formula	symmetry	system	method	remark	result
amorphous In-Ga mixed oxide with a molar In-to-Ga ratio of 1:5	-	Ga atom (bonded to 5 O; to 4 O without the defect; 2.44 Å from the defect) at an O vacancy (charge +2; the missing O was bonded to 3 Ga; nearest metals Ga at 1.7 Å, Ga at 2.1 Å, Ga at 2.2 Å, Ga at 2.4 Å and Ga at 3.2 Å)	HSE06 on r2SCAN geometries	such values missed their lab check; a learned potential made the glass	quadrupole coupling C_Q of ⁷¹Ga -9.6 MHz
gas-phase ion-pair formation e⁻ + GeF4(NHMe2) → GeF4⁻ + HNMe2⁺ + e⁻	-	-	PBE0-D3(BJ)//ωB97X-D3(BJ)	not checked against measurements	thermochemical threshold energy at 0 K 7.50 eV
a-InGaZnO4 obtained at a quenching rate of 270 K ps⁻¹	-	Ga atom (bonded to 4 O; 3.63 Å from the defect) at an O vacancy holding two H (charge 0; as two H on metals; the missing O was bonded to 3 Zn; nearest metals Zn at 1.6 Å, Zn at 2.1 Å, Zn at 2.3 Å, Zn at 3.1 Å and In at 3.7 Å)	LAK on r2SCAN geometries	such values missed their lab check; a learned potential made the glass; the sign means little, as η is near 1	quadrupole coupling C_Q of ⁷¹Ga 13.1 MHz
a-InGaZnO (In:Ga:Zn = 2:1:1)	-	In atom (bonded to 6 O; 2.67 Å from the defect) at interstitial H (charge +1; as a hydroxyl; nearest metals Ga at 2.3 Å, Zn at 2.5 Å, In at 2.7 Å, Ga at 2.7 Å and Zn at 2.8 Å)	r2SCAN meta-GGA	such values missed their lab check, which had only other elements; a learned potential made the glass	quadrupole coupling C_Q of ¹¹⁵In -163 MHz; field-gradient asymmetry η 0.74
a-SiO2 slab with 4.1 surface OH per nm²	-	reaction MoOF4 → MoOF3* + F* at a full inhibitor layer of (dimethylamino)trimethylsilane (bound by SiMe3(NMe2) + H* → SiC3H9* + C2H7N; 2.8 per nm²), less one molecule per cell,, 1.45 nm² cell, gas at 10 Pa	transition-state theory on rev-vdW-DF2//r2SCAN+rVV10	not checked against measurements; an unconfirmed saddle; one patch of a glass that a learned potential made; the slab has a lower form; with estimated vibrations	log10 of the rate constant of the reaction from the adsorbed state in s⁻¹ (400 °C) 5.6
the gas-phase dissociative ionization e⁻ + GeOCl2 → GeCl2⁺ + O + 2 e⁻	-	-	ωB97M-V//ωB97X-D3(BJ)	not checked against measurements	thermochemical threshold energy at 0 K 13.28 eV
bare Ru(0001)	-	TiCl4 adsorbed on a full inhibitor layer of aniline (bound by aniline → C6H6N* + ½ H2; 1.9 per nm²), 1.57 nm² cell	r2SCAN+rVV10	-	shortest distance from the molecule's Cl to the surface's Ru 2.47 Å; shortest distance from the molecule's Ti to the surface's Ru 2.32 Å; height of the precursor's Ti above the undisturbed layer's top heavy atom 0.0 Å; net Bader charge of the adsorbed molecule -0.74 e
reaction SiBr3* → SiBr2* + Br* on Si-terminated ZrSi2(021) (axes c < a < b)	-	-	harmonic transition-state theory on r2SCAN+rVV10//rev-vdW-DF2	the same calculation in rev-vdW-DF2 missed its lab check on barriers; no saddle was found on the path	log10 of the forward rate constant in s⁻¹ (200 °C) 10.4; log10 of the forward rate constant in s⁻¹ (300 °C) 10.9; log10 of the forward rate constant in s⁻¹ (400 °C) 11.4; log10 of the backward rate constant in s⁻¹ (300 °C, per site at unit coverages) 3.0
N on C's site with added H near the interface of SiO2 on 4H-SiC(11-20)	-	2.4 Å into the 4H-SiC from interface 1	r2SCAN meta-GGA	one site in one model; the passivant doesn't stay bonded at the defect; not checked against measurements	binding energy (positive if bound) relative to a free H atom (charge 0 before and after) 3.04 eV; binding energy (positive if bound) relative to a free H atom (Fermi level at the VBM of 4H-SiC) 2.00 eV; binding energy (positive if bound) relative to a free H atom (Fermi level at mid-gap of 4H-SiC) 3.04 eV; binding energy (positive if bound) relative to a free H atom (Fermi level at the CBM of 4H-SiC) 2.05 eV
bare W(110) versus amorphous Si3N4 with 4.3 NH2 and 4.3 NH per nm²	-	initial uptake of MoCl5 after the inhibitor (dimethylamino)trimethylsilane (100 Pa; a full layer wherever it stays), precursor at 10 Pa	transition-state theory on rev-vdW-DF2//r2SCAN+rVV10 (no better than guessing on published processes)	this method missed its lab check on sticking probabilities; first steps on ideal surfaces, not a film's selectivity; one patch of a glass that a learned potential made; the slab has a lower form; this approach missed its lab check on selectivity; uptake on Si3N4 may be too high; uptake on W(110) may be too high	log10 of the uptake rate on W(110) over that on Si3N4 (250 °C) 0.0; log10 of the uptake rate on W(110) over that on Si3N4 (400 °C) 0.5
vanadium metal	Im-3m, cubic	shear displacement of 1/2[1-11] across the (110) slip plane, under 2% tensile biaxial strain in the plane	RPBE on r2SCAN geometries	not checked against measurements	unstable stacking fault energy (relaxed only along the normal) 709 mJ/m²
fourth transition state in the aqueous cleavage of the Ge-O bond of GeCl3-OGeH3 (a cluster model of GeO2) by water	-	3 further explicit waters, in pure water, associative path; at this point: Ge-O breaks	ωB97M-V/SMD//B3LYP-D4	the vibrations don't confirm a saddle	Ge-O Wiberg bond order (bond to the leaving group) 0.14; intrinsic atomic orbital charge on the central Ge 1.25 e; intrinsic atomic orbital charge on the leaving O -0.81 e
SiCl3OCH(CH2N(CH3)2)(CH3) surface species on (100)-oriented, Ni-terminated delta-Ni2Si (axes chosen so that b < a < c)	-	-	RPBE//rev-vdW-DF2	the same calculation in rev-vdW-DF2 missed its lab check	adsorption energy (negative if bound) 0.02 eV; formation energy (against CH4(g), NH3(g), H2O(g), SiH4(g), HCl(g) and H2(g)) 3.02 eV
zincite (zinc monoxide)	-	Sb_{Zn} defect, charge +1, no free-carrier scattering, 1e20 defects/cm³, averaged over directions	HSE06 (partly with r2SCAN force constants) + T-matrix and Boltzmann transport	the same calculation in r2SCAN missed its lab check on dopants that give free carriers	lattice thermal conductivity at 300 K (with only the defect's mass change) 44.5 W/(m K)
gaseous Rh(EtCp)(CO)	-	name: carbonyl(ethylcyclopentadienyl)rhodium	binary-encounter-Bethe (BEB) theory on Hartree-Fock orbitals with an ωB97M-V threshold	not checked against measurements; Hartree-Fock's electronic state may differ from DFT's; a ground state's spin is unsure	electron-impact ionization rate coefficient (Maxwellian electrons, kT = 2 eV) 1.3e-15 m³/s; electron-impact ionization rate coefficient (Maxwellian electrons, kT = 3 eV) 7e-15 m³/s; electron-impact ionization rate coefficient (Maxwellian electrons, kT = 5 eV) 3.6e-14 m³/s; electron-impact ionization rate coefficient (Maxwellian electrons, kT = 10 eV) 1.7e-13 m³/s
monoclinic hafnium dioxide	-	F_{O}–C_{O} center, in its lowest form at each charge	r2SCAN meta-GGA	the pair may not be bound; the supercell may bias an open shell's anisotropy; not checked against measurements	slope of the formation energy with tensile biaxial strain in the (001) plane (charge +4, Fermi level at the valence band top) -61 meV/%; slope of the formation energy with tensile strain under uniaxial stress along [100] (charge +4, Fermi level at the valence band top) 78 meV/%